Calculated properties

Formula & Symmetry & Case & Functional & Remark & ¹⁷⁷Hf Fermi contact hyperfine interaction [MHz] & Axial part (A∥ − A$_{iso}$)/2 of the ¹⁷⁷Hf hyperfine tensor [MHz] \\
\hline
polar orthorhombic HfO$_{2}$ & Pca2$_{1}$ & substitutional silicon impurity at the hafnium site (Si$_\text{Hf}$), charge +1, spin 1/2, about C1 symmetry, nucleus: Hf with 7 O at 2.00 to 2.72 Å, 2.72 Å from the atom with the most spin & r²SCAN on HSE06 geometries & the electron may be partly the host's own; the isotropic part lacks core polarization & -5.20 & 0.19 \\